First-principles data

AgCuHgSe4Si [I-4], (103) face, Ag termination above Se, from the bulk band edges | hybrid DFT (HSE06) | electron affinity 4.94 eV
rubidium tetrathiotungstate (Rb2WS4) [Pnma], (101) face, Rb termination above 2 S and S, from the bulk band edges | r²SCAN+rVV10 | electron affinity 3.01 eV
Ba2O18Ru7 [P-1], (001) face, O termination above Ru, from the bulk band edges | hybrid DFT (HSE06) | electron affinity 5.03 eV
Ag2GaScSe4 [I-4], (110) face, AgGaSe2 termination above Se, from the bulk band edges | r²SCAN+rVV10 | electron affinity 4.40 eV
Bi2ClErO4 [P4/mmm], (102) face, O termination above O and Bi, from the bulk band edges | hybrid DFT (HSE06) (remark: 4f levels left out) | electron affinity 3.98 eV
CaFe2O24P6Sb2 [R-3], (0001) face, Fe termination above 3 O, from the bulk band edges | r²SCAN+U | electron affinity 5.21 eV
B3CaHO6 [Pna21], (110) face, H termination above O and H, from the bulk band edges | DFT (r2SCAN) | electron affinity 1.10 eV
ZnMnS2 [P3m1], (11-20) surface, ending in ZnMnS2 over ZnMnS2, from the bulk band edges | hybrid DFT (HSE06) | electron affinity 3.36 eV
IrO6Sr3 [R-3], (11-20) face, SrO (out of SrO2) termination above SrO2, 2 O, 2 Ir, 2 O, SrO2, SrO2 and 2 Sr, from the bulk band edges | hybrid DFT (HSE06) | electron affinity 3.04 eV
double perovskite CoNbO6Sr2 [Fm-3m], (311) face, a half layer of Nb termination above SrO3, from the bulk band edges | hybrid DFT (HSE06) | electron affinity 2.81 eV
Ca2HfMnO6 [P21/c], (10-1) face, O termination above O and O, from the bulk band edges | hybrid DFT (HSE06) | electron affinity 3.49 eV
weberite CrF7Na2Ni, (010) face, NiF (out of NaNiF) termination above 2 F, from the bulk band edges | r²SCAN+U | electron affinity 2.06 eV
BaMn2O(PO4)2 [C2], (10-1) surface, ending in O over O and O, from the bulk band edges | r²SCAN+U | electron affinity 5.63 eV
Gd2O15W4 [P21/c], (010) face, a half layer of O termination above O, O, W, O, a half layer of O and W, from the bulk band edges | DFT (r2SCAN) | electron affinity 4.82 eV
C6H12Ga4O18P6 [P-1], (10-1) surface, ending in half a plane of O over half a plane of H, half a plane of H, half a plane of O and CO, from the bulk band edges | hybrid DFT (HSE06) | electron affinity 3.04 eV
CuS2Sc [P3m1], (10-12) face, S termination above Sc, from the bulk band edges | DFT (r2SCAN) | electron affinity 4.00 eV